Computed values

1. monoclinic HgZnSSe (space group Cm), chlorine incorporated on the sulfur sublattice ($\mathrm{Cl_{S}}$) (next to 1 Hg and 3 Zn), 1 in 9: r2SCAN+SOC (remark: doubtful: it includes the strain energy of another functional's geometry) ΔE$_{sub}$ 0.55 eV